Computed values

When P on the O site (site 1 of 2) in ramsdellite-type titanium dioxide (1 out of 16) is calculated with DFT-r2SCAN, the net spin moment of the cell is 1 μB and the largest spin moment on one atom is 0.488 μB.
When As substituting for O in ZnAlNO (Pmc21) (1 in 8) is calculated with BEEF-vdW, the net spin moment of the cell is 0.999 μB and the largest spin moment on one atom is 0.280 μB.
When a neutral O monovacancy (next to 1 Sc and 1 Ti) in Ba3O9ScTi2 (P-3m1, trigonal) (30-atom simulation cell) is calculated with DFT-r2SCAN (remark: doubtful), the net spin moment of the cell is 0.000 μB.
We ran DFT-r2SCAN on a neutral S-on-Ni antisite (site 1 of 2) in tavorite FLiNiO4S (32-atom simulation cell) and found that its net spin moment of the cell is 0.000 μB and its largest spin moment on one atom is 1.729 μB.
When a neutral Ba monovacancy (10-fold site) in Ba3O5V (I4/mcm, tetragonal) (36-atom simulation cell) is calculated with optPBE-vdW, the net spin moment of the cell is 1.995 μB and the largest spin moment on one atom is 0.801 μB.
We ran r²SCAN+D3(BJ)-ATM on Ga on the Au site in AuBa4Sr (P2_1/m, monoclinic) (1 out of 4) (remark: doubtful: the moment doesn't fit the electron count, so bands are partly filled on this k-mesh) and found that its net spin moment of the cell is 1.655 μB and its largest spin moment on one atom is 0.145 μB.
When Pb on the Sc site (site 2 of 2) in GaN5Sc2Y2 (R3m, rhombohedral) (1 out of 6) is calculated with r²SCAN+rVV10, the net spin moment of the cell is 1 μB and the largest spin moment on one atom is 0.192 μB.
When Ta substituting for Cd in CdAs2 (I4122) (1 in 8) is calculated with DFT-PBEsol (remark: doubtful: the moment doesn't fit the electron count, so bands are partly filled on this k-mesh), the net spin moment of the cell is 0.852 μB and the largest spin moment on one atom is 0.462 μB.